{"compound": "interface of CdS1−xSex (x = 0.625) with CdSe1−xTex (x = 0.3125), coherently strained to (001)-oriented GaSb", "method": "HSE06 + spin-orbit coupling", "conduction band discontinuity ΔE_c (positive if higher in CdSe0.6875Te0.3125) [eV]": 0.0881, "valence band discontinuity ΔE_v (positive if higher in CdS0.375Se0.625) [eV]": -0.542, "theoretical band gap of CdS0.375Se0.625 [eV]": 1.54, "theoretical band gap of CdSe0.6875Te0.3125 [eV]": 1.09}
{"compound": "interface of InxGa1−xAs (x = 0.3125) with In0.3125Al0.375Ga0.3125As, coherently strained to (110)-oriented In0.3125Ga0.6875As", "method": "HSE06 + spin-orbit coupling", "conduction band discontinuity ΔE_c (positive if higher in In0.3125Al0.375Ga0.3125As) [eV]": 0.389, "valence band discontinuity ΔE_v (positive if higher in In0.3125Ga0.6875As) [eV]": 0.196, "theoretical band gap of In0.3125Ga0.6875As [eV]": 0.798, "theoretical band gap of In0.3125Al0.375Ga0.3125As [eV]": 1.38}
{"compound": "interface of CdSe with MgS1−xTex (x = 0.6875), coherently strained to (001)-oriented ZnTe", "method": "HSE06 + spin-orbit coupling", "conduction band discontinuity ΔE_c (positive if higher in MgS0.3125Te0.6875) [eV]": 1.53, "valence band discontinuity ΔE_v (positive if higher in CdSe) [eV]": -0.221, "theoretical band gap of CdSe [eV]": 1.38, "theoretical band gap of MgS0.3125Te0.6875 [eV]": 2.69}
{"compound": "interface of KNbxSb1−xO3 (x = 0.5) with PbHfxTi1−xO3 (x = 0.75), coherently strained to (001)-oriented KNbO3", "method": "a dielectric-dependent hybrid + spin-orbit coupling", "remark": "this method failed a lab check: barrier for electrons", "conduction band discontinuity ΔE_c (positive if higher in PbHf0.75Ti0.25O3) [eV]": -0.178}
{"compound": "interface of β-(InxGa1−x)2O3 (x = 0.25) with β-Al0.75In0.5Ga0.75O3, coherently strained to (001)-oriented β-In0.25Ga1.75O3", "method": "a dielectric-dependent hybrid + spin-orbit coupling", "conduction band discontinuity ΔE_c (positive if higher in β-Al0.75In0.5Ga0.75O3) [eV]": 0.362, "theoretical band gap of β-In0.5Ga1.5O3 [eV]": 4.56, "theoretical band gap of β-Al0.75In0.5Ga0.75O3 [eV]": 4.94}
{"compound": "In0.625Al0.375As/InP on InP(001)", "method": "HSE06 + spin-orbit coupling", "conduction band discontinuity ΔE_c (positive if higher in InP) [eV]": -0.0466, "valence band discontinuity ΔE_v (positive if higher in In0.625Al0.375As) [eV]": 0.282, "theoretical band gap of In0.625Al0.375As [eV]": 1.15, "theoretical band gap of InP [eV]": 1.38}
{"compound": "interface of Hg0.0625Zn0.125Cd0.8125S0.5Se0.1875Te0.3125 with ZnTe, coherently strained to (001)-oriented ZnTe", "method": "HSE06 + spin-orbit coupling", "conduction band discontinuity ΔE_c (positive if higher in ZnTe) [eV]": 1.19, "valence band discontinuity ΔE_v (positive if higher in Hg0.0625Zn0.125Cd0.8125S0.5Se0.1875Te0.3125) [eV]": -0.462, "theoretical band gap of Hg0.0625Zn0.125Cd0.8125S0.5Se0.1875Te0.3125 [eV]": 1.26, "theoretical band gap of ZnTe [eV]": 1.99}
{"compound": "interface of In0.3125Al0.6875As0.3125P0.6875 with In0.0625Al0.5Ga0.4375As0.8125P0.1875, coherently strained to (001)-oriented In0.125Ga0.875As", "method": "HSE06 + spin-orbit coupling", "conduction band discontinuity ΔE_c (positive if higher in In0.0625Al0.5Ga0.4375As0.8125P0.1875) [eV]": 0.244, "valence band discontinuity ΔE_v (positive if higher in In0.3125Al0.6875As0.3125P0.6875) [eV]": -0.354, "theoretical band gap of In0.3125Al0.6875As0.3125P0.6875 [eV]": 1.96, "theoretical band gap of In0.0625Al0.5Ga0.4375As0.8125P0.1875 [eV]": 1.85}
{"compound": "interface of ZnxCd1−xSe (x = 0.0625) with Cd0.5Mg0.5Se0.5Te0.5, coherently strained to (001)-oriented Zn0.125Cd0.875Se", "method": "HSE06 + spin-orbit coupling", "conduction band discontinuity ΔE_c (positive if higher in Cd0.5Mg0.5Se0.5Te0.5) [eV]": 0.795, "valence band discontinuity ΔE_v (positive if higher in Zn0.0625Cd0.9375Se) [eV]": -0.332, "theoretical band gap of Zn0.0625Cd0.9375Se [eV]": 1.41, "theoretical band gap of Cd0.5Mg0.5Se0.5Te0.5 [eV]": 1.87}
{"compound": "interface of In0.0625Al0.5Ga0.4375As with In0.5625Al0.1875Ga0.25As0.8125P0.1875, coherently strained to (001)-oriented InP", "method": "HSE06 + spin-orbit coupling", "conduction band discontinuity ΔE_c (positive if higher in In0.5625Al0.1875Ga0.25As0.8125P0.1875) [eV]": -0.428, "valence band discontinuity ΔE_v (positive if higher in In0.0625Al0.5Ga0.4375As) [eV]": 0.0503, "theoretical band gap of In0.0625Al0.5Ga0.4375As [eV]": 1.40, "theoretical band gap of In0.5625Al0.1875Ga0.25As0.8125P0.1875 [eV]": 1.02}
{"compound": "Si0.9375Ge0.0625/Si0.40625Ge0.59375 on Si(001)", "method": "HSE06 + spin-orbit coupling", "conduction band discontinuity ΔE_c (positive if higher in Si0.40625Ge0.59375) [eV]": 0.194, "valence band discontinuity ΔE_v (positive if higher in Si0.9375Ge0.0625) [eV]": -0.554, "theoretical band gap of Si0.9375Ge0.0625 [eV]": 1.07, "theoretical band gap of Si0.40625Ge0.59375 [eV]": 0.713}
{"compound": "Zn0.5Cd0.5Se/Zn0.25Cd0.3125Mg0.4375S0.75Se0.25 on InP(001)", "method": "HSE06 + spin-orbit coupling", "conduction band discontinuity ΔE_c (positive if higher in Zn0.25Cd0.3125Mg0.4375S0.75Se0.25) [eV]": 0.457, "valence band discontinuity ΔE_v (positive if higher in Zn0.5Cd0.5Se) [eV]": 0.599, "theoretical band gap of Zn0.5Cd0.5Se [eV]": 1.75, "theoretical band gap of Zn0.25Cd0.3125Mg0.4375S0.75Se0.25 [eV]": 2.81}